the gas-phase dissociative electron attachment e⁻ + SiH2(NEt2)2 → SiH2(NEt2)⁻ + NEt2 by PBE0-D3(BJ)//ωB97X-D3(BJ) (remark: not checked against measurements) → thermochemical threshold at 0 K 2.72 eV
Sc-doped rocksalt AlN with 50% of the cation sites substituted, zero external stress, random alloy modelled by one Al24Sc24N48 SQS by DFT-LDA → a-axis length 4.248 angstrom
cubic silicon in No. 227, cleavage fracture on (311) planes, bulk interplanar distance at the cut d = 0.41 Å by r2SCAN meta-GGA → rigid decohesion energy at an opening of 1.4 Å 3.283 J/m2, rigid decohesion energy at an opening of 1.9 Å 3.888 J/m2, rigid decohesion energy at an opening of 2.6 Å 4.284 J/m2, rigid decohesion energy at an opening of 3.6 Å 4.517 J/m2, ideal work of separation (rigid, fully separated) 4.549 J/m2
gaseous Co(CO)2(NO)(N2), name: dicarbonyl(dinitrogen)(nitrosyl)cobalt by ωB97M-V without VV10//ωB97X-D3(BJ) (remark: not checked against measurements; spin-contaminated) → mean static electronic polarisability 13.6 Å³
wurtzite-phase AlN (0001) layer between two grounded Ti-terminated TiN (111) contacts, 8 cation planes thick, rock-salt TiN strained to fit the film, abrupt single-domain model, at the interface that the polarization points away from by r2SCAN+rVV10 (remark: not checked against measurements) → 2D density of N(film)···Ti(electrode) close contacts 12.0 per nm², shortest N(film)–Ti(electrode) distance 2.03 angstrom, average N(film)–Ti(electrode) contact distance 2.03 angstrom, 2D density of Al(film)···Ti(electrode) close contacts 36.0 per nm², shortest Al(film)–Ti(electrode) distance 3.17 angstrom, average Al(film)–Ti(electrode) contact distance 3.17 angstrom
diffusion of the Si self-interstitial along the (111) twin boundary in MnP-type NiSi by DFT (PBEsol) (remark: not checked against measurements; the defect's lowest form includes an antisite, and might come apart) → defect segregation energy with respect to bulk NiSi (negative = bound) -2.04 eV
bare W(110) slab, reaction C5H13O2Si* → C3H7* + C2H6O2Si* at a full inhibitor layer of trimethoxy(propyl)silane (bound by Si(nPr)(OMe)3 → SiC5H13O2* + CH2O* + ½ H2; 2.0 per nm²), lateral cell area: 1.48 nm² by RPBE//r2SCAN+rVV10 (remark: r2SCAN+rVV10 missed its lab check on layers' densities and losses; an unconfirmed saddle) → energy barrier 1.34 eV
gas-phase reaction AlH2(iPr) → AlH2 + iPr by a collision-limit estimate on r2SCAN-D4//PBE0-D3(BJ) (remark: not checked against measurements) → upper-limit estimate of log10(k_∞ / s⁻¹) at T = 200 °C -10.7, upper-limit estimate of log10(k_∞ / s⁻¹) at T = 300 °C -5.6, upper-limit estimate of log10(k_∞ / s⁻¹) at T = 400 °C -2.1